Computed values

Crystal, Symmetry, System, Theory, Result
monoclinic Ca3Al2As4, #15, +2.4% biaxial strain in the (010) plane, DSH, theoretical E_g^dir 2.033 eV
ZnHOF, Pmn21, -, GGA-PBEsol, lowest zone-center optical phonon frequency (negative if imaginary) 96.57 1/cm; ⟨ε_∞⟩ 3.089; isotropically averaged refractive index n(λ → ∞) 1.758